DFT results

Mg2Cd3O5 [I4/mmm] by r2SCAN => mean atomic volume 11.9 Å^3/atom
Zn4ScY [C2/m] by PBEsol => calculated band gap E_g 0.00 eV
Cr3WSb8 [P422] by PBEsol+SOC => magnetization M 0.70 μB per atom
Mg4Bi2AsPO12 [Amm2], at 1.5 GPa by r2SCAN => a-axis length 5.325 angstrom, lattice constant b 7.818 angstrom, lattice parameter c 11.99 angstrom, calculated density 5.410 g/cm3, average nearest-neighbor distance 1.817 angstrom, maximum distance from As to its first-shell neighbors 1.688 angstrom